Simulation summary

Calculations on a single Ir adatom on monolayer MoS2 under 1.5% of biaxial tension with transition-state theory on r²SCAN+rVV10 (remark: this method missed its lab check on barriers) yield a site-to-site jump frequency per path along the easiest direction at 25 °C of 7.3e-05 s⁻¹, a site-to-site jump frequency per path along the easiest direction at 100 °C of 0.16 s⁻¹, a site-to-site jump frequency per path along the easiest direction at 250 °C of 1100 s⁻¹ and a site-to-site jump frequency per path along the easiest direction at 400 °C of 140000 s⁻¹.
With r²SCAN ΔSCF, we obtain for Cl on O's site next to Nb on Zr's site in monoclinic ZrO2 (space group P21/c) (charge -2, on the O site with 3 Zr at 2.05 to 2.16 Å, atom: Nb with 5 O at 2.03 to 2.25 Å, 1 Cl at 2.46 Å and 1 Zr at 2.74 Å, part of the defect) (remark: such values missed their lab check, which had only other elements) a Nb 3d BE shift referenced to the niobium-on-zirconium defect with charge +1 of -4.86 eV, an initial-state Nb 3d binding-energy shift with respect to the Nb_Zr defect with charge +1 of -4.08 eV and a Nb 3d XPS shift due to final-state effects (referenced to niobium substituting for zirconium in the +1 charge state) of -0.78 eV.
Calculations on the band of the rock of CH3 bonded to Si (mixed with the antisymmetric Si-C stretch of CH3 bonded to Si; the 3rd highest in wavenumber of 3 such; 2 modes per cell) at the reacting site after the step SiMe3(NMe2) → SiMe3* + NMe2* on bare InAs(110) (cell area 1.6 nm²) with DFT (PBEsol) (remark: not checked against measurements; the product may have lower forms; rough, from few k-points) yield an infrared band strength per cell, summed over the two in-plane axes of 12 km/mol.
With DLPNO-CCSD(T)/CBS//B3LYP-D4 plus ωB97M-V/SMD solvation, we obtain for hydrolysis of the Si–O bond in the SiO2 cluster model SiF3-OSi(OH)3 by H2O in aqueous solution (2 additional explicit water molecules, pure water, associative mechanism) (remark: this method missed its lab check) a Gibbs free energy barrier at 25 °C (largest rise from the reactants or any preceding minimum) of 44.4 kJ/mol and a log10 of the per-bond transition state theory rate in s⁻¹ at 25 °C in pure H2O of 5.0.
Calculations on Os on Ti's site in rutile TiO2 (space group P42/mnm) (charge +1, spin 3/2, about D2h symmetry, nucleus: Os with 6 O at 1.94 to 1.96 Å, part of the defect and with the most spin) with PBEsol on HSE06 geometries (remark: transition-metal guests' couplings missed their lab check; the orbital term is left out, and may be large; the isotropic part lacks core polarization) yield a b(¹⁸⁹Os) (with A∥ = a + 2b) of -2.94 MHz.
Calculations on an Au interstitial in 4H-SiC (4H polytype, charge 0, spin 1/2, about C1 symmetry, nucleus: C with 3 Si at 1.81 to 1.90 Å and 1 Au at 2.01 Å, 2.43 Å from the atom with the most spin) with r²SCAN on HSE06 geometries (remark: this charge is never the stable one) yield a spin density integrated over the atom's Voronoi cell of 0.072 electrons.
Calculations on the reaction Cu(P(CH3)3)(acac)* → Cu(acac)* + P(CH3)3* on Al-terminated θ-CuAl2(001) precovered with 5.5 C2H5 per nm² (1.83 nm² cell, acac: acetylacetonate) with harmonic transition-state theory on RPBE//rev-vdW-DF2 (remark: the surface itself rearranges; an adsorbed state may be short-lived; it may split as it lands; the layer rearranges into a higher form than its reference, and a lower one may exist; a lower path, on which other bonds change too, may exist; may be too fast, as any rise to the separated fragments isn't counted; the reactant is unbound in this method, so this means little) yield a log₁₀ of the forward rate constant kf (s⁻¹) at 200 °C of -24.2, a log₁₀ of the forward rate constant kf (s⁻¹) at 300 °C of -18.4 and a log₁₀ of the forward rate constant kf (s⁻¹) at 400 °C of -14.4.
With r2SCAN meta-GGA, we obtain for an O atom (bonded to 3 Ga; 2.23 Å from the defect) at an O vacancy with one H 2.3 Å away (charge -1; as H on metal; the missing O was bonded to 3 Ga; the metals nearest to the vacant site are Ga at 1.0 Å, Ga at 1.7 Å, Ga at 3.0 Å, Ga at 3.5 Å and Ga at 3.6 Å) in am-Ga2O3 (remark: not checked against measurements; a learned potential made the glass; metals trap two of the electrons; includes a lasting rearrangement of the glass; without the cell's charged background, about 0.2 eV higher per unit of positive charge; with the core hole its sign may differ) an O 1s XPS binding energy shift (initial-state approximation) referenced to the mean of all O sites in the defect-free film of -1.02 eV and an O 1s binding energy shift in the initial-state approximation, relative to the same atom without the defect of -0.94 eV.
With HISS, we obtain for the complex formed by a C substitutional on O and a La substitutional on Hf in monoclinic HfO2 (4-fold Hf-coordinated O site, mean distance 2.20 Å, total magnetic moment 0 μB for q = -1 and 1 μB for q = -2, metastable configuration for q = -2) (remark: a lower electronic state was found; such values missed their lab check) a vertical excitation energy from the defect level to the CBM, initial charge state -2 of 4.22 eV.
With r2SCAN meta-GGA, we obtain for an O atom (bonded to 3 In at 2.03 to 2.11 Å) in amorphous In-Zn oxide (In:Zn = 5:1) (defect-free, quenched sample 5) (remark: such values missed their lab check; a learned potential made the glass) a ¹⁷O quadrupolar coupling constant C_Q of 2.78 MHz and a quadrupole asymmetry parameter η of 0.31.
Calculations on an In atom (bonded to 4 O and 1 H; to 4 O without the defect; 1.92 Å from the defect) at an O vacancy with one H 2.8 Å away (charge -1; as H on metal; the missing O was bonded to 3 Ga; the metals nearest to the vacant site are Ga at 1.5 Å, Ga at 1.7 Å, Ga at 2.2 Å, Ga at 3.2 Å and Ga at 3.3 Å) in amorphous InGaO_x (In/Ga = 1/5) with LAK on r²SCAN geometries (remark: such values missed their lab check, which had only other elements; a learned potential made the glass; metals trap two of the electrons, and in HSE06 such forms are almost never as stable as charge +1) yield a nuclear quadrupole interaction constant C_Q(¹¹⁵In) of 257 MHz.
With PBEsol at r²SCAN's lattice, we obtain for Ge on Y's site next to Si on Y's site in cubic Y2O3 (space group Ia-3) (charge 0, C1 symmetry, local vibrational mode: the highest of 4, mainly a stretch of O-Si) (remark: its lab check passed, but had no case like this) a harmonic frequency of 817 cm-1.
With r2SCAN meta-GGA, we obtain for an In atom (bonded to 5 O; 3.99 Å from the defect) at an O vacancy holding one H (charge -1; as H on metal; the missing O was bonded to 4 In; nearest metals In at 2.2 Å, In at 2.3 Å, In at 2.5 Å, In at 2.6 Å and Ga at 3.5 Å) in amorphous In-Ga-Zn-O (In:Ga:Zn = 3:1:1) (remark: such values missed their lab check, which had only other elements; a learned potential made the glass; it may ionize in a larger cell; metals trap two of the electrons, and in HSE06 such forms are almost never as stable as charge +1) a nuclear quadrupole interaction constant C_Q(¹¹⁵In) of 168 MHz and a quadrupole asymmetry parameter η of 0.67.
Calculations on a Ga atom (bonded to 4 O; 2.96 Å from the defect) at interstitial H (charge -1; as H on metal; nearest metals Zn at 1.6 Å, Zn at 1.7 Å, Zn at 2.8 Å, Ga at 3.0 Å and Zn at 3.1 Å) in amorphous GaZnO_x (Ga/Zn = 2/1) with HSE06 on r²SCAN geometries (remark: such values missed their lab check; a learned potential made the glass; usually not the lowest form at this charge) yield a ⁷¹Ga quadrupole coupling constant (C_Q) of 13.5 MHz.
Calculations on the gas-phase oxidative addition IrH(PF3)3 + NH3 → IrH2(NH2)(PF3)3 with r²SCAN-D4//ωB97X-D3(BJ) (remark: the same calculation in ωB97M-V missed its lab check on activation energies; a lower saddle may exist; strong spin-orbit coupling is left out) yield an enthalpy of activation at 298 K (triplet pathway, from separated reactants) of 264.2 kJ/mol.
With TASK on r²SCAN geometries, we obtain for diamond (Fd-3m) with As on 1.56% of the C sites (2.8×10²¹ cm⁻³) (periodic array of neutral dopants, at the undoped r2SCAN lattice, no spin-orbit coupling) (remark: the same calculation in HSE06 missed its lab check) an electron optical mass of 0.422 m_0 and an unscreened Drude plasma energy of 3.01 eV.
Calculations on an O atom (in C4FeO4; bonded to C; O-C 1.15 Å; one of 2 alike) of the adsorbed product of the step Fe(CO)5 → Fe(CO)4* + CO on (101)-oriented α-cristobalite SiO2 with a single-silanol surface concentration of 4.9 × 10¹⁴ cm⁻² (adsorbate coverage of 0.61 per nm²) with r²SCAN on r²SCAN+rVV10 geometries (remark: the product may have lower forms) yield a Bader atomic charge q(O) in the electronic ground state of -1.16 e and a spread of the O 1s initial-state shifts across like atoms (highest minus lowest) of 0.13 eV.
Calculations on dissociation of adsorbed Ni(CH2CHCH2)2 into adsorbed Ni(CH2CHCH2)(CH2CCH2) and adsorbed H on Ni-terminated δ-Ni2Si(100), axes ordered b < a < c, at a CH3 precoverage of 6.7 nm⁻² (surface cell area 1.05 nm²) with harmonic transition-state theory on optB88-vdW//rev-vdW-DF2 (remark: the same calculation in rev-vdW-DF2 missed its lab check on clean surfaces' barriers; the layer rearranges into a higher form than its reference, and a lower one may exist; may be too fast, as any rise to the separated fragments isn't counted) yield a log₁₀ of the forward rate constant kf (s⁻¹) at 200 °C of 1.0, a log₁₀ of the forward rate constant kf (s⁻¹) at 300 °C of 2.9, a log₁₀ of the forward rate constant kf (s⁻¹) at 400 °C of 4.3 and a log10 of the reactive sticking coefficient at 300 °C, neglecting site blocking by the layer of -8.2.
Calculations on the complex formed by a Ca substitutional on Al and a Zr substitutional on Al in AlN (charge +1, spin 1/2, about C1 symmetry, nucleus: Ca with 5 N at 2.16 to 2.76 Å, part of the defect, 2.19 Å from the atom with the most spin) with DD-PBE0 on HSE06 geometries (remark: the sign means little, as η is near 1) yield an eQV_zz/h for ⁴³Ca of 2.98 MHz.
Calculations on an Nb atom occupying an Mo site in amorphous Mo2C (site average) with RPBE on r²SCAN geometries (remark: not checked against measurements; a learned potential made the glass; sites were chosen for an easy hop of the host's atom) yield a vacancy binding energy, Eb, with a neighbouring Mo vacancy (positive if attractive) of 0.10 eV, a vacancy exchange barrier with a neighboring Mo vacancy of 0.74 eV and a ΔQ relative to Mo self-diffusion (ΔEm − Eb, vacancy mechanism, Eb > 0 for attraction) of -0.34 eV.
Calculations on an O atom (neighbours Ga at 1.84 Å (which has 4 O), Ga at 1.88 Å (5 O), In at 2.18 Å (5 O)) in amorphous In-Ga-Zn-O (In:Ga:Zn = 1:2:1) (pristine structure from quench run 5) with r²SCAN ΔSCF (remark: not checked against measurements; a learned potential made the glass) yield an O 1s XPS binding energy shift vs. the mean over O atoms in the defect-free film of 0.07 eV.
Calculations on intact adsorbed BF3 on bare GaAs(110) (coverage 0.74 per nm²) with r²SCAN on r²SCAN+rVV10 geometries yield an E_vac(with adsorbate) − E_vac(without adsorbate) of 0.39 eV.
With HSE06//r²SCAN+rVV10, we obtain for the removal of one surface atom as AlBr3(g) on hydroxylated α-Al2O3(0001), with 15.3 bridging OH per nm², after replacing 10.2 OH per nm² by Br (1.37 nm² cell) (remark: not checked against measurements; a rebuilt layer, which a real surface needn't reach; an upper bound) an E_removal (easiest site found, any ligands from the surface) of 0.51 eV.
With r²SCAN molecular dynamics, we obtain for the recoil ejection of GeH from the surface of H-passivated 2×1 Ge(100) surface with each dimer atom capped by a single H (25° off-normal (outward) kick at a random open azimuth on the entire GeH unit, its Ge 1.45 Å under the highest atom and 3-fold Ge-Ge bonded to the surface, 1.28 nm² surface cell at 0 K) (remark: this method missed its lab check on differences between elements' cohesive energies) a threshold recoil energy of 7.40 eV and a threshold recoil energy as a multiple of the removal energy without relaxation of 1.27.
With rev-vdW-DF2, we obtain for Zn at the coincidence interface of Ru(0001) with two sheets of graphene (one solute atom per 0.82 nm², matched at 13:16 surface cells, rotated by 13.9°, graphene strained by -1% and -1%) (remark: not checked against measurements; an idealized interface, with no sites tried inside the graphene) a lowest segregation energy, referenced to a substitutional site in bulk Ru (negative values favour segregation) of -1.23 eV.
Calculations on O diffusion into the Ru(10-10) surface (10 O adatoms per cell (14.4 per nm²), the least tightly bound one going from its lowest-energy adsorbed state to its lowest-energy absorbed state up to 2.15 Å deep, the rest staying on the surface) with RPBE + harmonic transition-state theory on rescaled rev-vdW-DF2 geometries and vibrations (remark: not checked against measurements; metastable, as a structure with a displaced host atom lies lower) yield a log10 of the rate coefficient in 1/s at 200 °C of 4.6, a log10 of the rate coefficient in 1/s at 300 °C of 6.1 and a log10 of the rate coefficient in 1/s at 400 °C of 7.1.
With RPBE//r²SCAN+rVV10, we obtain for Si(111)(2×2) + 3.9 I/nm², adsorbed on the bare adatom–rest-atom surface (1.53 nm² surface cell) (remark: a rebuilt layer, which a real surface needn't reach; r2SCAN+rVV10 missed its lab check on level shifts) a ΔE_vac vs. the unmodified surface (referenced to the potential deep in the slab) of 0.25 eV.
With DFT (PBEsol), we obtain for polar Pca2₁ HfO2 with cation-site Sc and anion-site H fractions of 6.25% and 3.12% respectively (stress-free, Hf30Sc2O62H2 SQS supercell, one configuration) a mean static dielectric constant at fixed strain of 21.9, a κ along the long axis a (static, fixed strain) of 19.5, a strain-clamped static dielectric constant εbb of 23.6 and a clamped static relative permittivity along the polar axis c of 22.5.
With BEEF-vdW on rev-vdW-DF2 geometries, we obtain for an ordered monolayer of the carboxylic acid C19H38O2 (R-COOH → RCOO* + H*, R = octadecyl, H* on a surface anion) on clean RuO2(110) surface (1-molecule cell, 2.55 molecules/nm²) (remark: this kind of calculation missed its lab check; r2SCAN+rVV10's magnetism here may be an artefact; such changes were mostly too negative; without spin, though the layer may be magnetic) a work function shift ΔΦ on coating of -0.88 eV.
With r²SCAN ΔSCF on r²SCAN+rVV10 geometries, we obtain for an N atom (in C11H24HfN3, which has no bond to the surface; bonded to 2 C and Hf; one of 2 alike) of reacted HfCp(NMe2)3 (turned into C11H24HfN3 (with H from the slab, with no bond to the surface)) on fully oxygen-covered TiN(111), with the O adatoms extending the N sublattice and a third of them carrying H (adsorbate coverage of 0.62 per nm²) (remark: not checked against measurements; an idealized termination; other products may be lower) an initial-state part of the N 1s shift (relative to N bonded to 2 C and Hf in gaseous HfCp(NMe2)3, a mean over 3 such atoms, after adding the adsorbate-free surface's work function) of 1.81 eV.
Calculations on an O atom (bonded to 1 In, 1 Ga and 1 Zn; 2.46 Å from the defect) at interstitial H (charge +1; as a hydroxyl; nearest metals Zn at 2.3 Å, Ga at 2.5 Å, Zn at 2.5 Å, In at 2.7 Å and Ga at 2.9 Å) in amorphous In-Ga-Zn-O (In:Ga:Zn = 2:1:2) with r2SCAN meta-GGA (remark: such values missed their lab check; a learned potential made the glass) yield a ¹⁷O quadrupolar coupling constant C_Q of 5.41 MHz and a quadrupole asymmetry parameter η of 0.54.
With DFT (PBEsol), we obtain for interstitial C at the coincidence interface of C54 TiSi2(001) with bcc Ta(110) (area per solute atom 1.18 nm², surface unit cell ratio 6:15, rotation angle 10.7°, Ta strain 1.6% and 0.2%, axis convention a < b < c) (remark: the same calculation in r2SCAN missed its lab check; an idealized interface, with no sites tried inside the Ta; on the faces it's nearly two separate defects; the conductor would break within itself first) a Rice-Wang change in work of separation per solute atom, solute on the TiSi2 fracture surface (negative if embrittling) of 1.13 eV.